First-principles data

At the r2SCAN level, a monoclinic sodium tin oxide Na2SnO3(001) slab (C2/c) (outermost layer half a plane of Na, subsurface 3 O) shows a surface energy of 1.09 J/m2.